{"compound": "rhombohedral Ga₃Ni₄Ge", "space_group": "#146", "method": "DFT-r2SCAN", "unit-cell parameter a [angstrom]": 6.558, "c-axis lattice parameter [angstrom]": 7.911}